Calculated properties

crystal & space group & theory & formation energy per atom [eV/atom] \\
\hline
TiPI & P3m1 & PBE+D3(BJ) & -0.7 \\